r²SCAN+rVV10 gives Be2GeO4 (I-42d) (partner: Ag(111)) a work of adhesion to Ag(111) (r2SCAN+rVV10) of 0.44 J/m2. r²SCAN+rVV10 predicts that Li₄Re₂O₉ (P3̄c1, no. 165) (partner: Ag(111)) has a work of adhesion to Ag(111) (r2SCAN+rVV10) of 0.84 J/m2, a wetting ratio with the silver (111) surface calculated using r2SCAN with the rVV10 van der Waals correction of 0.36 and a γ_int with Ag(111) (r²SCAN+rVV10) of 0.91 J/m2.